Formula & Space group & Case & Method & Result \\
\hline
Y2LuScO6 & P2_1/c & (001) facet, 8.6 Å thick film & HSE06 & average nearest-neighbor distance 2.099 Å; slab thickness d between the centres of the outermost atoms 7.331 Å; smallest interatomic separation 1.980 Å \\
Li2HgSiSe4 & I-42m & (100) facet, 14.3 Å thick film & HSE06 & average nearest-neighbor distance 2.365 Å; slab thickness d between the centres of the outermost atoms 14.09 Å; smallest interatomic separation 2.239 Å \\
HfTa2TiSe8 & Cm & nanosheet, 1-layer-thick film & r2SCAN+D3(BJ) & average nearest-neighbor distance 2.582 Å; distance between the outermost atomic planes 3.233 Å; lattice parameter a 3.566 Å; length of lattice vector b 12.40 Å \\
Cu2Si & P-62m & (10-10) facet, 15.9 Å thick film & r²SCAN & average nearest-neighbor distance 2.440 Å; slab thickness d between the centres of the outermost atoms 14.17 Å; smallest interatomic separation 2.331 Å \\
GaAlAs2 & Imm2 & (100) facet, 3.7 Å thick film & r²SCAN & average nearest-neighbor distance 2.582 Å; slab thickness d between the centres of the outermost atoms 2.594 Å; smallest interatomic separation 2.575 Å \\
SrPt2SnAs & P2_1/m & (010) facet, 8.9 Å thick film & r²SCAN & average nearest-neighbor distance 2.660 Å; slab thickness d between the centres of the outermost atoms 7.255 Å; smallest interatomic separation 2.460 Å \\
Y2Sb & P4/nmm & (100) facet, 11.0 Å thick film & r²SCAN & average nearest-neighbor distance 3.146 Å; slab thickness d between the centres of the outermost atoms 9.522 Å; smallest interatomic separation 3.093 Å \\
rutile vanadium dioxide & - & (100) facet, 9.1 Å thick film & r²SCAN & average nearest-neighbor distance 1.837 Å; slab thickness d between the centres of the outermost atoms 8.761 Å; smallest interatomic separation 1.744 Å \\
Ti2HgBr4 & C2/m & (010) facet, 3.4 Å thick film & GGA-PBEsol & average nearest-neighbor distance 2.692 Å; slab thickness d between the centres of the outermost atoms 3.827 Å; smallest interatomic separation 2.463 Å \\
UCuGe & P-6m2 & (11-20) surface, 10.2 Å film & GGA-PBEsol & average nearest-neighbor distance 2.557 Å; slab thickness d between the centres of the outermost atoms 8.441 Å; smallest interatomic separation 2.314 Å \\
TaRu2Ge & I4/mmm & (100) facet, 10.3 Å thick film & r²SCAN & average nearest-neighbor distance 2.625 Å; slab thickness d between the centres of the outermost atoms 8.626 Å; smallest interatomic separation 2.580 Å \\
Ir3Zn & I4/mmm & (100) facet, 9.6 Å thick film & r²SCAN & average nearest-neighbor distance 2.638 Å; slab thickness d between the centres of the outermost atoms 7.900 Å; smallest interatomic separation 2.597 Å \\